Simulation summary

Crystal & Symmetry & System & Functional & Remark & H − H(Pmma) [meV/atom] \\
\hline
ordered Sn$_{0.5}$Ge$_{0.5}$ & P6$_{3}$/mmc & at 6 GPa & PW91 & doubtful: it includes the strain energy of another functional's geometry & -32.02 \\